## an α-In2Se3-type monolayer of Ga2Se3 in its polar form, the polar form is taken with its fourfold metal below and sixfold above, doped by two symmetric gates, carriers at 300 K, atoms held fixed, steps are vacuum above minus below, each extrapolated to the plane midway between the outermost atoms
PBEsol with spin-orbit coupling results
remark: not checked against measurements
electrostatic potential step at p = 10×10¹³ cm⁻²: -963.8 mV
electrostatic potential step at p = 3×10¹³ cm⁻²: -1112.2 mV
electrostatic potential step at p = 1×10¹³ cm⁻²: -1152.6 mV
electrostatic potential step without doping: -1172.4 mV
potential step ΔV at 1×10¹³ cm⁻² electron doping: -1166.7 mV
potential step ΔV at 3×10¹³ cm⁻² electron doping: -1160.3 mV